Task: estimate the r2SCAN+rVV10 result for the reaction C4H12NSi* + NH3 → C4H14N2Si + H* at a full inhibitor layer of bis(dimethylamino)dimethylsilane (bound by SiMe2(NMe2)2 + H* → SiC4H12N* + C2H7N; 0.7 per nm²) on SiOCH model surface of methylated a-SiO<sub>2</sub> (2.8 Si-CH<sub>3</sub>/nm², 1.4 OH/nm²) (slab cell with a surface area of 1.45 nm²) (remark: one patch of a glass that a learned potential made; the slab may have a lower form).
Answer: q<sub>B</sub>(reacting O, TS) from Bader charge analysis -1.60 e, q<sub>B</sub>(reacting Si, TS) from Bader charge analysis 3.06 e, q<sub>B</sub>(reacting N, TS) from Bader charge analysis -1.33 e and q<sub>B</sub>(reacting H, TS) from Bader charge analysis 0.50 e